DFT results

crystal & case & theory & result \\
\hline
transition state for the gas-phase protolysis reaction MoO₂(OH)Cl + H₂O → MoO₂(OH)₂ + HCl & singlet path & ωB97X-D3(BJ) & r(Mo–Cl) for the bond being broken 2.83 Å; MBO of the breaking Mo–Cl bond 0.41; r(H–O) for the bond being broken 1.26 Å; MBO of the breaking H–O bond 0.35; r(Mo–O) for the bond being formed 2.01 Å; Mayer bond order of the developing molybdenum–oxygen bond 0.62 \\
bimolecular gas-phase exchange MoO₂Br₂ + TiCl₄ → MoO₂BrCl + TiBrCl₃ & - & ωB97X-D3(BJ) & r_Mo–Cl (new bond in product 1) 2.24 Å; Mo-Cl Mayer BO (bond formed, product 1) 1.00; Hirshfeld charge q(Mo) in the first product 0.86 e; r(Ti–Br) for the bond formed in the second product 2.30 Å; Mayer bond order of the second product's new titanium–bromine bond 1.21; Hirshfeld atomic charge of Ti in the second reaction product 0.39 e \\
MoCl₅···SiHCl reactant complex on the gas-phase insertion pathway to Mo(SiHCl₂)Cl₄ & doublet & ωB97X-D3(BJ) & Mo-Cl internuclear distance for the bond broken in going from reactants to products 2.58 Å; Mo-Cl Mayer bond order (bond broken by the reaction) 0.50; separation of the molybdenum and silicon atoms between which the reaction forms a bond 3.16 Å; molybdenum-silicon bond order from Mayer analysis for the bond that the reaction forms 0.25; separation of the silicon and chlorine atoms between which the reaction forms a bond 2.19 Å; silicon-chlorine bond order from Mayer analysis for the bond that the reaction forms 0.83 \\